ZrTaRu<sub>2</sub> (space group #123)
functional: r2SCAN
electron occupation of the 4d subshell per zirconium atom: 2.9
DOS-weighted average of E − E<sub>F</sub> over occupied Zr 4d states: -3.53 eV
electron occupation of the 5d subshell per tantalum atom: 3.7
DOS-weighted average of E − E<sub>F</sub> over occupied Ta 5d states: -3.50 eV
electron occupation of the 4d subshell per ruthenium atom: 7.3
DOS-weighted average of E − E<sub>F</sub> over occupied Ru 4d states: -3.43 eV